a free-standing (001) film of 6 cation layers cut from polar orthorhombic (Pca21) Hf0.5Zr0.5O2 (polar axis c, Hf and Zr in alternate planes, 1×2 cell, with 2 × (OH⁻ added on the positive face and H⁺ added on the negative face), doped with 1 Ti for Hf per 53 Å² cell, dopants in the outermost cation layer at the polarization's negative face) was studied in one-shot HSE06 on r2SCAN+rVV10 orbitals and geometries (remark: the same calculation in r2SCAN+rVV10 missed its lab check), where its ΔE_seg(Ti) referenced to the slab centre (favourable if < 0) equals -0.701 eV per Ti.